DFT results

[HSE06+D3(BJ)] trigonal Hf4SSe6Te [#156], O-on-Se substitution (OSe) (site 6 of 6), substitution level 1/24 (remark: doubtful: it includes the strain energy of another functional's geometry): substitution energy = -2.2 eV
[r²SCAN] orthorhombic CuAlSTe [#24], Si-on-Al substitution (SiAl), substitution level 1/8: substitution energy = 2.6 eV
[LDA] hexagonal WRh3 [#194], vanadium-on-W substitution, substitution level 1/6 (remark: doubtful: it includes the strain energy of another functional's geometry): substitution energy = -0.5 eV
[rVV10] orthorhombic platinum silicide, Bi-on-Pt substitution (BiPt), substitution level 1/16 (remark: doubtful: it includes the strain energy of another functional's geometry): substitution energy = 4.5 eV